Computed values

Task: estimate the r2SCAN meta-GGA result for CaMg4Zn2 (space group #166).
Answer: hyperbolic spectral bandwidth Δ(ħω) 0.00 eV and interband ε_2 averaged over 800–2500 nm 40

Q: What does r2SCAN meta-GGA give for AlCuNi (space group #62)?
A: The hyperbolic spectral bandwidth Δ(ħω) is 0.00 eV and the interband ε_2 averaged over 800–2500 nm is 30.

Task: estimate the r2SCAN meta-GGA result for AuCu4Y5 (space group #123).
Answer: hyperbolic spectral bandwidth Δ(ħω) 0.00 eV and interband ε_2 averaged over 800–2500 nm 30

Q: What does r2SCAN meta-GGA give for Ga2NiRuSr (space group #119)?
A: The hyperbolic spectral bandwidth Δ(ħω) is 0.00 eV and the interband ε_2 averaged over 800–2500 nm is 37.

Q: What does r2SCAN meta-GGA give for AuPd3Sc4 (space group #166)?
A: The hyperbolic spectral bandwidth Δ(ħω) is 0.00 eV and the interband ε_2 averaged over 800–2500 nm is 10.

Q: What does r2SCAN meta-GGA give for Au3Nb13 (space group #47)?
A: The hyperbolic spectral bandwidth Δ(ħω) is 0.00 eV and the interband ε_2 averaged over 800–2500 nm is 74.

Q: What does r2SCAN meta-GGA give for AcPdPt2Ga2 (space group P-3m1)?
A: The hyperbolic spectral bandwidth Δ(ħω) is 0.00 eV and the interband ε_2 averaged over 800–2500 nm is 40.

Q: What does r2SCAN meta-GGA give for ordered BaMg0.5Zn3.5 (space group #115)?
A: The hyperbolic spectral bandwidth Δ(ħω) is 0.00 eV and the interband ε_2 averaged over 800–2500 nm is 34.